Calculations on a neutral Ni vacancy in CaLaPt2Ni6B2 (P6/mmm) (36-atom cell) with HSE06 yield a N(E) within ~0.4 eV of EF of 0.240 states/eV per atom.

With r2SCAN, we obtain for the neutral V_S defect (site 3 of 5) in monoclinic ZnCd5S5Te (Cm) (36-atom simulation cell, with respect to the elemental phases) an E_f of 3.26 eV.

With r2SCAN, we obtain for a neutral Se vacancy in Cd4MnSe4Te (I-4) (30-atom cell, from the pure elements) an E_f of 3.16 eV.

Calculations on the neutral V_Ge defect in tetragonal Pd9Ti2Ge (P4/mmm) (48-atom simulation cell) with r2SCAN yield a mean outward displacement of first-shell atoms from the defect site of 0.019 angstrom and a largest atomic shift in the host crystal of 0.149 angstrom.

With HSE06, we obtain for the orthorhombic Ca3SrGe2(110) surface (Pmc21) (8.5 Å slab) a conduction band minimum below the vacuum level of 2.21 eV.

With SevenNet-l3i5 (machine-learned potential), we obtain for tetragonal Mo4WTa5 (P4/mmm) a min. optical phonon freq. at Γ (imag. as negative) of 42.24 cm⁻¹.

Calculations on a slab model of the (100) surface of CuAg8 (slab thickness ca. 9 Å, Miller indices {731} in the underlying cubic lattice, Pd substitution at the outermost Ag positions) with HSE06 yield a work function Φ of 4.42 eV.

Calculations on the neutral V_Cd defect (site 2 of 4) in rhombohedral ZnCd4Mg2Se7 (R3m) (42-atom simulation cell, with respect to the elemental phases) with MACE-MPA-0 (machine-learned potential) yield an E_f of 2.34 eV.

Calculations on Ge substituting for Ni in Ti2Ni (Fd-3m) (1 in 8) with MACE-MPA-0 (machine-learned potential) yield a substitutional energy of -0.57 eV.

With HSE06, we obtain for the rhombohedral Al4GaAsSb4(11-20) surface (R3m) (8.6 Å slab) a calculated electronic band gap of 1.38 eV.

Calculations on rhombohedral CdZn3RhY (R3m) with r2SCAN (remark: doubtful: the gap is so narrow that the bands may be inverted) yield an electron band mass of 0.65 m_e.

With MACE-MPA-0 (machine-learned potential), we obtain for Li2IrI6 (P-31m) (remark: doubtful: it includes the strain energy of another functional's geometry) a formation energy per atom of -0.72 eV per atom.

Calculations on the tetragonal ZnCrTi2(110) surface (P4/mmm) (10.8 Å slab) with vdW-DF2 yield a work function Φ of 3.91 eV.

With r2SCAN+SOC, we obtain for the cubic CuPdYLa(110) surface (F-43m) (10.0 Å slab) (remark: doubtful: it includes the strain energy of another functional's geometry) a γ_surf of 0.84 J/m^2.

With PBEsol, we obtain for the neutral V_Cu defect (next to 6 Al and 6 Cu) in rhombohedral Al2Cu3Ag2 (R3m) (28-atom simulation cell, with respect to the elemental phases) an E_f of 0.91 eV.

Calculations on Li substituting for Mg in SrMg2Rh2 (I4/mmm) (1 in 10) with HSE06 yield a N(E) within ~0.4 eV of EF of 0.340 states/eV per atom.